Calculated properties

crystal  space group  functional  reflectance (450 nm) [%]  reflectance (550 nm) [%]  reflectance (633 nm) [%]  reflectance (650 nm) [%]
CaLaRh2As2  Imm2  DFT (r2SCAN)  46  54  53  52